HSE06+D3 gives GeAsS₃Cl (space group P-3) a calculated bandgap of 3.40 eV.
PBEsol predicts that Sc2C (space group P-3m1) has a calculated bandgap of 0.00 eV.
r2SCAN+rVV10 predicts that the (110) surface of Ba₂Zn₂As₂O (space group P-4m2) has a surface energy γ of 0.73 J m-2.
r2SCAN gives Hf₄TaC₄N (space group I4/m) a formation energy per atom of -1.18 eV per atom.
r2SCAN+U gives brownmillerite-type Sr₂Fe₂O₅ (space group Ima2) a magnetization M of 0.00 μ_B/atom.
r2SCAN predicts that KCu₃Cr₆O₁₂ (space group P-62m) has a formation energy per atom of -1.97 eV per atom.
DD-r2SCANH gives B₃ON₂F (space group Pnma) an E_g^dir − E_g (DD-r2SCANH) of 0.25 eV.
optB86b-vdW predicts that Sc₆TaTe₇I₇ (space group R32) (remark: the magnetic order is undecided) has a magnetization M of 0.10 μ_B/atom.
r2SCAN predicts that the (001) surface of orthorhombic silver sulfate (space group Fddd) (on: cation) has a ΔE_ads(H₂O) at a metal/metalloid cation site of -0.88 eV, a ΔE_ads(NH₃) at a metal/metalloid cation site of -1.14 eV and a ΔΔE_ads(H₂O − NH₃) at a metal/metalloid ion site of 0.26 eV.
r2SCAN predicts that the (001) surface of CaCdHf₂O₆ (space group Pmc2₁) has a surface energy γ of 1.51 J m-2.
HSE06 gives CaCdZn2F8 (space group I-4) a calculated lowest direct bandgap of 6.72 eV.
r2SCAN predicts that the (011) surface of Hf₂TaO₂N (space group Amm2) has a surface energy γ of 2.38 J m-2.